Simulation summary

TaPt2S2Se4 (No. 156), neutral S-on-Se antisite (site 2 of 4), 36-atom cell, from the pure elements | r²SCAN+D3(BJ) | formation energy: -0.4 eV
BaTiN2 (No. 129), neutral N vacancy (4-fold site), 32-atom cell, from the pure elements | optB88-vdW (remark: doubtful: it includes the strain energy of another functional's geometry) | formation energy: 3.1 eV
Zr3Ti4NiSi8 (No. 6), neutral Ti vacancy (7-fold site), 32-atom cell, from the pure elements | r²SCAN+SOC (remark: doubtful: it includes the strain energy of another functional's geometry) | formation energy: 3.4 eV
RhPO5 (No. 15), neutral O vacancy (site 2 of 3), 28-atom cell, from the pure elements | hybrid DFT (HSE06) (remark: doubtful: it includes the strain energy of another functional's geometry) | formation energy: 0.3 eV
Sr2NiAuN (No. 123), neutral H at an interstitial site, 30-atom cell, from the pure elements | OFR2 (remark: doubtful: it includes the strain energy of another functional's geometry) | formation energy: 0.0 eV
Y3Ir2NiAl3 (No. 157), neutral interstitial Al, 27-atom cell, from the pure elements | PET-OMAD-S (machine-learned potential) | formation energy: 2.3 eV
Na2LiIrCl6 (No. 146), neutral interstitial Na, 40-atom cell, from the pure elements | DFT-PBEsol | formation energy: -0.6 eV
PdAl6Ge2 (No. 157), neutral Ge vacancy, 27-atom cell, from the pure elements | DFT-PBEsol | formation energy: 0.7 eV